{"formula": "delta-AuSn", "sg": "P63/mmc", "xc": "GGA-PBE", "lowest optical-branch frequency at the BZ center (negative for an imaginary mode) [1/cm]": 48.30}